| compound | case | functional | remark | d_min(O–Hf) [Å] | d_max(O–Hf) [Å] | distance from surface O to the bonded W atom of the adsorbate [Å] |
|---|---|---|---|---|---|---|
| aminated monoclinic HfO2(001), with 3.8 bridging NH2 and 3.8 bridging OH per nm² | surface O atom (bonded to 2 Hf, and to W of the adsorbate; 0.2 Å below the adsorbate-free surface's top heavy atom) beside reacted WF6 (split into F5H2NW (with NH2 from the slab, on Hf and O) and F (on Hf)), coverage 0.95 per nm² | r²SCAN+rVV10 | the surface is metastable, as it has a lower form; other products may be lower | 2.10 | 2.13 | 1.99 |